First-principles data

| compound | space group | method | cell volume per atom [Å³/atom] |
|---|---|---|---|
| Cu2Ir | Cmcm | PBEsol | 12 |